Calculated properties

Q: What does revTPSS give for BiFe2AlO6 [R3]?
A: The reciprocal of the direction-averaged inverse hole effective mass is 1.468 mₑ and the largest atomic spin magnetic moment is 3.779 μB.

Q: What does GGA-PBE give for tetragonal GeSi3O8 [P-4m2] (P = 6 GPa) (remark: doubtful)?
A: The reciprocal of the direction-averaged inverse hole effective mass is 1.820 mₑ.

Task: estimate the GGA-PBE result for orthorhombic Li3TaO4 [Pmn2_1] (+1% [001] uniaxial strain) (remark: doubtful).
Answer: reciprocal of the direction-averaged inverse hole effective mass 3.464 mₑ

Task: estimate the PBEsol+D3 result for monoclinic Ga2Al2NP3 [Pm] (remark: doubtful).
Answer: reciprocal of the direction-averaged inverse hole effective mass 0.304 mₑ

Task: estimate the optB88-vdW result for tetragonal Pb2TiSnO6 [P4/mmm] (remark: doubtful).
Answer: reciprocal of the direction-averaged inverse hole effective mass 1.436 mₑ

Task: estimate the GGA-PBEsol result for trigonal CdZn3Te4 [P3m1].
Answer: reciprocal of the direction-averaged inverse hole effective mass 0.200 mₑ

Task: estimate the revPBE result for cubic InB3N4 [P-43m].
Answer: reciprocal of the direction-averaged inverse hole effective mass 0.964 mₑ

Q: What does LDA give for Mg3ZnS4 [C2/m] (-1.2% biaxial strain in the (010) plane) (remark: doubtful)?
A: The reciprocal of the direction-averaged inverse hole effective mass is 0.680 mₑ.

Q: What does PBEsol+D3 give for monoclinic GaAlP2 [Cm] (-1.2% [010] uniaxial strain)?
A: The reciprocal of the direction-averaged inverse hole effective mass is 0.347 mₑ.

Q: What does PBEsol+D3(BJ) give for a sheet of AlSe (+0.75% uniaxial strain along a shortest lattice vector)?
A: The reciprocal of the direction-averaged inverse hole effective mass is 0.818 mₑ, the ΔE vs. the undeformed cell is 0.306 meV/atom and the 2D uniaxial stress σ (positive in tension) is 0.330 N/m.

Task: estimate the r²SCAN result for monoclinic Sc3BN4 [Pm].
Answer: reciprocal of the direction-averaged inverse hole effective mass 1.102 mₑ

Task: estimate the GGA-PBEsol result for baddeleyite (ZrO2) (biaxially strained by +1.6% in the (010) plane, cell otherwise fixed) (remark: doubtful).
Answer: reciprocal of the direction-averaged inverse hole effective mass 2.539 mₑ

Q: What does GGA-PBEsol give for Ruddlesden–Popper Na2La2Ti3O10 (P = 4 GPa) (remark: doubtful)?
A: The reciprocal of the direction-averaged inverse hole effective mass is 1.510 mₑ.

Task: estimate the PW91 result for W3MoO12 [I4mm] (-3% biaxial strain in the (001) plane, other dimensions held) (remark: doubtful: the gap is so narrow that the bands may be inverted).
Answer: reciprocal of the direction-averaged inverse hole effective mass 1.523 mₑ

Q: What does GGA-PBEsol give for In2AlGaO6 [R3] (+2.25% shear strain between [1-100] and [0001]) (remark: doubtful)?
A: The reciprocal of the direction-averaged inverse hole effective mass is 1.653 mₑ.

Q: What does LDA give for hexagonal NaNbSe2 [P6_3/mmc] (biaxially strained by -1.2% in the (0001) plane) (remark: doubtful)?
A: The reciprocal of the direction-averaged inverse hole effective mass is 0.826 mₑ.

Task: estimate the r²SCAN result for rhombohedral ScInN2 [R-3m].
Answer: reciprocal of the direction-averaged inverse hole effective mass 0.424 mₑ

Task: estimate the r²SCAN result for anatase HfO2 (remark: doubtful).
Answer: reciprocal of the direction-averaged inverse hole effective mass 1.109 mₑ

Task: estimate the PBE+D3(BJ) result for trigonal MgB2Cl8 [P-3m1] (using the MgB2Br8 cell parameters) (remark: doubtful).
Answer: reciprocal of the direction-averaged inverse hole effective mass 3.844 mₑ

Q: What does GGA-PBE give for delafossite AgTaN2 (biaxially strained by +0.5% in the (11-20) plane)?
A: The reciprocal of the direction-averaged inverse hole effective mass is 0.338 mₑ, the ΔE vs. the undeformed cell is 0.786 meV/atom and the average in-plane stress (tensile positive) is 1.990 GPa.

Task: estimate the GGA-PBE result for orthorhombic Te6O11Br2 [Cmcm] (shear strain of +1.5% between the [001] and [010] directions).
Answer: reciprocal of the direction-averaged inverse hole effective mass 1.223 mₑ, ΔE vs. the undeformed cell 0.186 meV/atom and τ_shear 0.235 GPa

Task: estimate the GGA-PBE result for tetragonal TiWO5 [I4mm] (remark: doubtful).
Answer: reciprocal of the direction-averaged inverse hole effective mass 1.474 mₑ

Task: estimate the r²SCAN result for B-Ta2O5 (biaxially strained by +2.25% in the (010) plane).
Answer: reciprocal of the direction-averaged inverse hole effective mass 2.488 mₑ and average in-plane stress (tensile positive) 6.231 GPa

Q: What does GGA-PBEsol give for monoclinic B2NP [Cm] (biaxially strained by -1.5% in the (001) plane)?
A: The reciprocal of the direction-averaged inverse hole effective mass is 0.382 mₑ, the ΔE vs. the undeformed cell is 6.719 meV/atom and the average in-plane stress (tensile positive) is -8.283 GPa.

Q: What does r²SCAN give for SrIn2Se4 [Cccm]?
A: The reciprocal of the direction-averaged inverse hole effective mass is 0.707 mₑ.

Task: estimate the GGA-PBEsol result for orthorhombic Cr2GeO4F2 [Pnma] (remark: not the ground state; doubtful).
Answer: reciprocal of the direction-averaged inverse hole effective mass 5.255 mₑ

Q: What does GGA-PBE give for monoclinic SnSi3CGe3 [Cm] (biaxially strained by -2.25% in the (001) plane) (remark: doubtful: the gap is so narrow that the bands may be inverted)?
A: The reciprocal of the direction-averaged inverse hole effective mass is 0.181 mₑ.

Task: estimate the GGA-PBEsol result for tetragonal LiCaGaP2 [I-4m2].
Answer: reciprocal of the direction-averaged inverse hole effective mass 0.382 mₑ, C11 147.0 GPa, C12 14.23 GPa, C13 26.67 GPa and C33 118.0 GPa

Q: What does r²SCAN give for trigonal GaAlAs2 [P3m1] (biaxially strained by +2.4% in the (0001) plane) (remark: doubtful)?
A: The reciprocal of the direction-averaged inverse hole effective mass is 0.180 mₑ.

Q: What does GGA-PBE give for monoclinic CdSnO3 [C2/m] (biaxially strained by -1% in the (001) plane) (remark: doubtful)?
A: The reciprocal of the direction-averaged inverse hole effective mass is 2.093 mₑ.

Q: What does GGA-PBE give for orthorhombic KLaZr2O6 [Amm2]?
A: The reciprocal of the direction-averaged inverse hole effective mass is 1.458 mₑ.

Task: estimate the GGA-PBE result for 4H-SiC [P63mc] (-0.8% biaxial strain in the (11-20) plane).
Answer: reciprocal of the direction-averaged inverse hole effective mass 0.652 mₑ
Measurements on unstrained SiC (4H, P63mc) find a hole mass of 1 m_e (density-of-states).